Calculated properties

| formula | space group | case | method | remark | calculated band gap [eV] | measured |
|---|---|---|---|---|---|---|
| CuMoTi2 | Fm-3m | - | hybrid DFT (HSE06) | - | 0.00 | - |
| Au2In2Sb | P-3m1 | - | DFT (r2SCAN) | - | 0.00 | - |
| Rh5Ni | P4/mmm | - | r²SCAN-L | - | 0.00 | - |
| Ga2Rb2SiGe | P-6m2 | (0001) biaxial strain, ε = +3% | B1WC | - | 0.50 | - |
| B2AsSb | P-4m2 | uniaxial strain ε = -0.75% along [001] | hybrid DFT (HSE06) | - | 1.39 | - |
| BeS | P42/mnm | ε_biax = +4.5% in the (001) plane, all other strains zero | hybrid DFT (HSE06) | - | 4.58 | unstrained BeS (F-43m): band gap 5.5 eV |
| SrBeSi2As4 | I-4 | - | PBEsol+D3 | doubtful: it relaxed to a cell whose proportions differ from the given one's by over 8% | 0.00 | - |
| ScNiGe | P-62m | - | DFT (PBEsol) | - | 0.00 | - |